DFT results

With harmonic transition-state theory on r²SCAN+rVV10//rev-vdW-DF2, we obtain for the elementary step PF$_{3}$* + * → PF$_{2}$* + F* on Co(0001) (remark: the same calculation in rev-vdW-DF2 missed its lab check on barriers) a log10 of the rate constant of the forward reaction in s⁻¹ at 200 °C of 1.4, a log10 of the rate constant of the forward reaction in s⁻¹ at 300 °C of 3.4, a log10 of the rate constant of the forward reaction in s⁻¹ at 400 °C of 4.8, a log₁₀(k_−1/s⁻¹), reverse step, per site with θ = 1 for each reacting adsorbate, T = 300 °C of 2.3 and a log10 of the reaction probability per gas-surface collision at 300 °C of 0.0. Calculations on hexagonal wurtzite Zn$_{0.67}$Mg$_{0.33}$O with 4.17% anion-site S doping (relaxed lattice parameters and positions (zero stress), one Zn$_{32}$Mg$_{16}$O$_{46}$S$_{2}$ SQS, no configurational averaging) with r²SCAN+rVV10 (remark: not checked against measurements) yield a lattice parameter a of 3.262 angstrom and a lattice parameter c of 5.194 angstrom. Calculations on TiCl4 adsorbed on a full inhibitor layer of acetic acid (bound by AcOH + NH2* → C2H3O2* + NH3; 4.3 per nm²), less one molecule per cell, on amorphous Si$_{3}$N$_{4}$ with surface densities of 4.3 NH$_{2}$ and 4.3 NH per nm² (1.16 nm² supercell) with ωB97M-V//r²SCAN+rVV10 (remark: not checked against measurements; one patch of a glass that a learned potential made; the slab has a lower form) yield a molecular adsorption energy (negative if bound) of -1.52 eV. Calculations on Hf on In's site in zinc-blende InP [F-43m] (charge +1, no free-carrier scattering, 1e20 defects/cm³) with HSE06 (partly with r²SCAN force constants) + T-matrix and Boltzmann transport (remark: the same calculation in r2SCAN missed its lab check on dopants that give free carriers; the defect's scattering is probably a little low) yield a κ$_{lat}$ at 300 K with the defect modeled as a pure force-constant perturbation of 37.2 W m⁻¹ K⁻¹. With r²SCAN+rVV10//rev-vdW-DF2, we obtain for the reaction Co(Cp)* → Co(cyclo[CCHCHCHCH])* + H* on Si-terminated CoSi2(111) precovered with 2.0 Co(Cp) per nm² (surface cell area 1.49 nm²) (remark: the same calculation in rev-vdW-DF2 missed its lab check on clean surfaces' barriers; only an estimate, as no saddle converged; the clean surface's cell may differ in width; it binds differently on the clean surface) a transition-state destabilization relative to the clean surface, both energies referenced to the gas (positive = less stable) of 0.70 eV. Calculations on diffusion of interstitial O in Ru (path: the lowest for long-range travel along one line) with RPBE (remark: the same calculation in PBEsol missed its lab check) yield a migration volume ΔV$_{m}$ = ∂E$_{m}$/∂P of 0.3 Å3, a biaxial strain sensitivity of the activation energy for migration, (001) plane, tension positive of -274 meV/% and a change in migration barrier per unit tensile strain, uniaxial stress along [100] of -102 meV/%. With HSE06-D3(BJ) on r²SCAN+rVV10 geometries, we obtain for anti-aligned bilayer ZrSe$_{2}$ under interlayer sliding (initial stacking AbC AcB, final stacking AbC BaC) (in-plane lattice strained +4% along both axes, site letters run upward, cations lowercase and anions uppercase) (remark: not checked against measurements) a change in the potential step ΔV = V(vacuum above) − V(vacuum below) of -42.9 mV and a switchable 2D polarisation (half the magnitude of the change in vertical dipole per unit area) of 0.190 pC/m. With LDA, we obtain for wurtzite Al$_{0.67}$Sc$_{0.33}$N with 16.7% Ga on the cation sublattice ((0001)-oriented film at -1% biaxial strain, single Al$_{24}$Sc$_{16}$Ga$_{8}$N$_{48}$ special quasirandom structure, monodomain) (remark: not checked against measurements) a C$_{11}$ of 312 GPa, a C$_{12}$ of 162 GPa, a C$_{13}$ of 141 GPa, a C$_{33}$ of 228 GPa and a C$_{44}$ of 87 GPa. With PBEsol + Boltzmann transport with a constant mean free path, we obtain for PdYSi [Pmmn] (r2SCAN-relaxed structure, a < c < b) (remark: the same calculation in r2SCAN missed its lab check; a component's sign depends on the scattering that is assumed; so anisotropic that a polycrystal's value can lie far from the mean) an ordinary Hall effect (OHE) coefficient in a weak a-axis magnetic field at 295 K (negative for electrons) of -1.66 ×10⁻¹⁰ m³/C, a 295 K ordinary Hall coeff. (low field, B along b, − for electrons, + for holes) of 9.90 ×10⁻¹⁰ m³/C, an ordinary weak-field Hall coefficient at 295 K with the field along the c axis (negative for electron-like carriers) of 4.02 ×10⁻¹⁰ m³/C and an ordinary Hall effect (OHE) coefficient averaged over orientations at 295 K (weak field, negative for electrons) of 4.08 ×10⁻¹⁰ m³/C. Calculations on SiCl$_{3}$I* dissociation to SiCl$_{3}$* + I* over the hexagonal MoSi$_{2}$(10$\bar{1}$1) surface with Si termination with harmonic transition-state theory on RPBE//rev-vdW-DF2 yield a log10 of the reaction probability per gas-surface collision at 300 °C of -11.9. With r²SCAN+rVV10//rev-vdW-DF2, we obtain for AlH$_{3}$I* → AlH$_{3}$* + I* on the Al-terminated Al$_{3}$Ti(110) surface (remark: this method puts whole depositions too far uphill) a Δ$_{r}$E for separately adsorbed species of 0.03 eV. With optB88-vdW//PBE0-D3(BJ), we obtain for the gas-phase reaction Hdmap → CH3C(CH2)OH + HN(CH3)2 (Hdmap: 1-dimethylamino-2-propanol) (remark: not checked against measurements) an enthalpy change for the reaction at 298 K of 57.8 kJ/mol. With r²SCAN on HSE06 geometries, we obtain for substitutional Cu in diamond (C) (charge -2, spin 1/2, about Cs symmetry, nucleus: Cu with 6 C at 1.78 to 2.49 Å, part of the defect and with the most spin) (remark: not checked against measurements) a ⁶³Cu quadrupole coupling constant C$_{Q}$ of -134 MHz. With B2GP-PLYP-D3(BJ)//ωB97X-D3(BJ), we obtain for gaseous MoO2(Me-amd) (name: (N,N'-dimethylacetamidinato)dioxomolybdenum) (remark: not checked against measurements) a vertical IE of 7.27 eV, an adiabatic IE of 7.03 eV, a vertical EA of 0.51 eV, an adiabatic electron affinity EA_ad of 0.97 eV and an anion vertical electron detachment energy (VEDE) of 1.17 eV. Calculations on the gas-phase dissociation Ni(OH) → Ni + OH with PBE0-D3(BJ)//ωB97X-D3(BJ) (remark: not checked against measurements; the double hybrid and the other functionals disagree) yield a ΔE$_{diss}$(0 K) of 3.23 eV. Calculations on an O vacancy in amorphous InGaZnO4 of low density (5.53 g/cm³) with HSE06 (remark: a learned potential made the glass; not checked against measurements) yield a standard deviation across sites of the minimum activation energy for a single vacancy jump, in the +2 charge state of 0.36 eV. Calculations on an O vacancy with added 2 H near the interface of amorphous HfO2 on amorphous InGa3Zn2O8 (1.4 Å into the amorphous InGa3Zn2O8 from interface 1) with HSE06 (remark: one site in one model; includes a wider rearrangement of the stack; a lower structure may be missing; the passivant doesn't stay bonded at the defect; not checked against measurements) yield an E$_{bind}$ (>0 if bound) with respect to 2 separate H_i at 4.9 Å inside a-InGa$_{3}$Zn$_{2}$O$_{8}$, E$_{F}$ at the a-InGa$_{3}$Zn$_{2}$O$_{8}$ valence-band maximum of 0.65 eV and a binding energy relative to 2 separated H interstitials 4.9 Å deep in amorphous InGa$_{3}$Zn$_{2}$O$_{8}$ (positive for binding), with the Fermi level at the a-InGa$_{3}$Zn$_{2}$O$_{8}$ CBM of 0.65 eV. Calculations on the band of the bend of SiH bonded to C and two Si (mixed with the skeletal bend at C bonded to four Si; C-Si stretch of SiH2 bonded to C and Si; the highest in wavenumber of 3 such; one mode per cell) at the reacting site after the step Si2H6(g) → Si2H5* + H* (at the two atoms of one dimer (bare Si and bare C)) on clean Si(001)-(2×1) surface (cell area 2.4 nm²) with r²SCAN+rVV10 (remark: not checked against measurements; this method's intensities are noisy on Si and Ge, and weak ones by twofold or more; the product may have lower forms) yield an out-of-plane IR intensity per cell of 2.4 km/mol. Calculations on the lithium–gallium neutral-atom pair in isolation (lowest-energy state found, ratio of the interatomic potential to the unscreened nuclear repulsion) with scalar-relativistic r²SCAN (remark: not checked against measurements) yield a screening function at an interatomic distance of 0.3 Å of 0.173, a screening function at an interatomic distance of 0.35 Å of 0.139, a screening function at an interatomic distance of 0.4 Å of 0.114, a screening function at an interatomic distance of 0.45 Å of 0.0957, a screening function at an interatomic distance of 0.5 Å of 0.0806 and a screening function at an interatomic distance of 0.6 Å of 0.0567. With r²SCAN ΔSCF on r²SCAN+rVV10 geometries, we obtain for a C atom (bonded to 3 C and Ru; one of 2 alike) of intact adsorbed tricarbonyl(2,3-dimethylbutadiene)ruthenium on hydroxylated ($\bar{1}$11) surface of monoclinic HfO$_{2}$ with 2.3 terminal and 2.3 bridging OH groups per nm² (adsorption density 0.76 nm⁻²) (remark: its lab check passed, but had no case like this) a C 1s core ionization energy (relative to the vacuum level of the surface with no adsorbate, calibrated using one experimental peak) of 290.89 eV. With HSE06 on r²SCAN geometries, we obtain for an O atom (bonded to 3 Ga at 1.85 to 1.86 Å) in amorphous phase of In-Ga-Zn-O with 1:3:2 cation stoichiometry (pristine structure from quench run 7) (remark: such values missed their lab check; a learned potential made the glass) a C_Q(¹⁷O) of 5.79 MHz. With harmonic transition-state theory on optB88-vdW//rev-vdW-DF2, we obtain for the reaction Hf(Cp)* → Hf* + (Cp)* on Hf/N-terminated HfN(100) (remark: the same calculation in rev-vdW-DF2 missed its lab check on barriers; the program warned about an electronic state; the saddle has no imaginary mode on a rigid slab; close to its periodic image, so may depend on the cell's size; a much lower path may exist) a log10 of the rate constant of the forward reaction in s⁻¹ at 200 °C of -3.0, a log10 of the rate constant of the forward reaction in s⁻¹ at 300 °C of -0.2, a log10 of the rate constant of the forward reaction in s⁻¹ at 400 °C of 1.7 and a log₁₀(k_−1/s⁻¹), reverse step, per site with θ = 1 for each reacting adsorbate, T = 300 °C of 7.6. With scalar-relativistic ωB97M-V, we obtain for an isolated pair of neutral Ge and Sb atoms (lowest electronic state found, relative to the separate atoms) (remark: not checked against measurements) an energy relative to the separated atoms at R = 0.3 Å of 9839.2 eV, an energy relative to the separated atoms at R = 0.35 Å of 6635.2 eV, an energy relative to the separated atoms at R = 0.4 Å of 4689.3 eV, an energy relative to the separated atoms at R = 0.45 Å of 3311.6 eV, an energy relative to the separated atoms at R = 0.5 Å of 2369.1 eV and an energy relative to the separated atoms at R = 0.6 Å of 1315.8 eV. With r²SCAN+rVV10, we obtain for the reaction Si-CH3 + HBr → Si-Br + CH4 of one molecule with one Si-CH3 bond in hydrogenated amorphous silicon carbon nitride (SiCN:H) with 39 at.% H (model composition Si$_{36}$N$_{22}$C$_{28}$H$_{54}$) (at one 1.88 Å bond picked for a low transition state, with the attacked Si bonded to 1 N and 3 C, and the leaving C to 3 H and 1 Si at angles of 106°, 112° and 116° to the bond, before the molecule comes) (remark: the glass is a bond-switching model) a Bader charge on the attacked Si atom of 2.85 e and an AIM charge on the departing carbon atom of -0.73 e.